crystal & symmetry & case & functional & remark & result \\
\hline
Co & Fm-3m & free-standing 0.87 nm diameter [110] nanowire, 14 atoms per repeat & RPBE on rescaled PBEsol geometries & a lower magnetic state may have been missed & largest atomic magnetic moment 1.85 μB; lowest atomic magnetic moment (negative if opposed to the largest) 1.72 μB; net sum of the atomic magnetic moments (per 14-atom cell) 24.92 μB \\
Ni2Si & Pnma, no. 62 & free-standing wire, 0.76 nm across and running along [001],, 30 atoms per unit cell, composition Ni20Si10 & r²SCAN & magnetic here, unlike the bulk, perhaps spuriously & largest atomic magnetic moment 0.34 μB; lowest atomic magnetic moment (negative if opposed to the largest) -0.02 μB; net sum of the atomic magnetic moments (per 30-atom cell) 2.26 μB \\
Ru2Si & Pnma & free-standing 0.7 nm thick (100) film, 16 atomic layers, both faces Ru-terminated and cut 0.18 Å above the next Si layer & r²SCAN & magnetic here, unlike the bulk, perhaps spuriously; functionals differ widely on its moments & largest atomic magnetic moment 0.21 μB; lowest atomic magnetic moment (negative if opposed to the largest) -0.01 μB; net sum of the atomic magnetic moments (per 16-atom cell) 0.96 μB \\
ScAl & Pm-3m, no. 221 & free-standing wire, 0.76 nm across and running along [100],, 8 atoms per unit cell, composition Al4Sc4 & RPBE on rescaled r2SCAN geometries & - & largest atomic magnetic moment 0.15 μB; lowest atomic magnetic moment (negative if opposed to the largest) 0.00 μB; net sum of the atomic magnetic moments (per 8-atom cell) 0.43 μB \\